Computed values

We ran r2SCAN+D3(BJ) on Sb4SSe3Te2 (space group R3m, No. 160) (-1% biaxial strain in the (0001) plane) and found that its electron effective mass is 0.16 m_e. When ZnS (zinc sulfide) (space group P63mc, No. 186) (+1% biaxial strain in the (0001) plane) is calculated with r2SCAN, the energy relative to the unstrained cell is 1.866 meV/atom and the mean in-plane stress, positive in tension is 1.672 GPa.